Q: What does BLYP give for CuAu-I-type GaSb0.5As0.5 (remark: doubtful: it includes the strain energy of another functional's geometry)?
A: The GaSb–GaAs mixing energy (F-43m endmembers as reference) is 29.59 meV/atom.